Calculated properties

1. zinc-blende Ge$_{0.5}$Si$_{0.5}$, germanium-site copper: HSE06 hybrid DFT shortest Cu–Si separation, defect charge 0 2.27 Å, off-center displacement of Cu (charge state 0) 0.10 Å